{"compound": "LiYB4H16", "space_group": "P-42m", "method": "r²SCAN+D3(BJ)", "cell parameter a [Å]": 6.090, "c-axis lattice parameter [Å]": 5.452}
{"compound": "CdHgOSe", "space_group": "Pca21, #29", "system": "substitutional Cu impurity at the Hg site, 1/8 substitution", "method": "PBEsol", "cell parameter a [Å]": 6.642, "b lattice parameter [Å]": 7.842, "c-axis lattice parameter [Å]": 6.361, "mean separation between the doped site and its nearest neighbour (NN) [Å]": 1.931, "change in cell volume per atom [%]": -2.063}
{"compound": "ScRuAl5", "space_group": "P4/mmm, #123", "method": "r2SCAN", "cell parameter a [Å]": 4.203, "c-axis lattice parameter [Å]": 6.712}
{"compound": "ordered Ga0.125Al0.875N", "space_group": "Fmm2, #42", "method": "HSE06", "cell parameter a [Å]": 6.586, "b lattice parameter [Å]": 8.397, "c-axis lattice parameter [Å]": 11.41}